DFT results

Within r2SCAN, Cu3SbS4 [Pmn21] is found to have a D$_{calc}$ of 4.73 g cm⁻³, an energy relative to competing phases of 21 meV per atom, a cohesive energy E$_c$ of 3.56 eV/atom and a DOS at the Fermi level of 0.03 per eV per atom. In the lab, Cu3SbS4 (famatinite, I-42m) shows a density of 4.687 g/cm³ (299 K, X-ray density).
tetragonal silver mercury gallium telluride (AgHg$_2$GaTe$_4$) [I-4] was studied in r2SCAN+rVV10, where its D$_{calc}$ equals 6.98 g cm⁻³, its energy relative to competing phases equals 5 meV per atom and its cohesive energy E$_c$ equals 2.44 eV/atom.
Within r2SCAN, WRh3 [P63/mmc] is found to have a D$_{calc}$ of 14.57 g cm⁻³, an energy relative to competing phases of -46 meV per atom, a cohesive energy E$_c$ of 6.34 eV/atom and a DOS at the Fermi level of 0.77 per eV per atom.
indium phosphide (InP) was studied in r2SCAN+rVV10, where its D$_{calc}$ equals 4.75 g cm⁻³ and its cohesive energy E$_c$ equals 3.45 eV/atom. In experiments on it, the density is 4.787 g/cm³ (300 K) and the cohesive energy is 158.6 kcal/mol, or 3.439 eV per atom.
1T-rhodium ditelluride was studied in r2SCAN+rVV10, where its D$_{calc}$ equals 8.24 g cm⁻³, its energy relative to competing phases equals 37 meV per atom, its cohesive energy E$_c$ equals 4.02 eV/atom and its DOS at the Fermi level equals 0.53 per eV per atom. Experimentally, RhTe2 (P-3m1) has a density of 8.26 g/cm³ (X-ray density).
monoclinic chromium(II,III) fluoride (Cr$_2$F$_5$) [C2/c] was studied in r2SCAN+rVV10, where its D$_{calc}$ equals 3.81 g cm⁻³, its energy relative to competing phases equals 38 meV per atom and its cohesive energy E$_c$ equals 4.65 eV/atom.
smirnite (Bi$_2$O$_2$(TeO$_3$)) was studied in r2SCAN+rVV10, where its D$_{calc}$ equals 7.97 g cm⁻³, its energy relative to competing phases equals -14 meV per atom and its cohesive energy E$_c$ equals 4.06 eV/atom. As measured, it has a density of 7.78 g/cm³ (smirnite, specific gravity).
LiGeSbTe3 [P3m1] was studied in r2SCAN+rVV10, where its D$_{calc}$ equals 5.82 g cm⁻³, its energy relative to competing phases equals 34 meV per atom and its cohesive energy E$_c$ equals 2.99 eV/atom.
Within r2SCAN, orthorhombic intermetallic ScZr$_7$ [Immm] is found to have a D$_{calc}$ of 6.04 g cm⁻³, an energy relative to competing phases of 25 meV per atom, a cohesive energy E$_c$ of 5.48 eV/atom and a DOS at the Fermi level of 0.55 per eV per atom.
trigonal dititanium carbide [R-3m] was studied in r2SCAN, where its D$_{calc}$ equals 4.52 g cm⁻³, its energy relative to competing phases equals 20 meV per atom, its cohesive energy E$_c$ equals 6.38 eV/atom and its DOS at the Fermi level equals 0.67 per eV per atom.
tetragonal gallium bismuth antimonide (Ga$_2$BiSb) [I-42d] was studied in r2SCAN, where its D$_{calc}$ equals 6.42 g cm⁻³, its energy relative to competing phases equals 4 meV per atom, its cohesive energy E$_c$ equals 2.75 eV/atom and its DOS at the Fermi level equals 0.00 per eV per atom.
monoclinic RhSi$_{29}$N$_{40}$ [Pm] was studied in r2SCAN, where its D$_{calc}$ equals 3.34 g cm⁻³, its energy relative to competing phases equals 64 meV per atom and its cohesive energy E$_c$ equals 5.92 eV/atom.